{"compound": "B2NP(11-20)", "space_group": "#160", "system": "7.3 Å film", "method": "GGA-PBEsol", "ionization potential [eV]": 5.07}
{"compound": "ordered Cd0.5Hg0.5Se0.5Te0.5(11-20)", "space_group": "#160", "system": "4.5 Å film", "method": "GGA-PBEsol", "ionization potential [eV]": 5.35}
{"compound": "ZnCd7S4Se3Te", "space_group": "Pm", "method": "PET-OMAD-S (machine-learned potential)", "volume [Å³ per atom]": 26.3}
{"compound": "HfSnS4", "space_group": "#74", "system": "neutral interstitial H (H_i), 24-atom cell, from the pure elements", "method": "RPBE", "remark": "doubtful: it includes the strain energy of another functional's geometry", "defect formation energy [eV]": 0.35}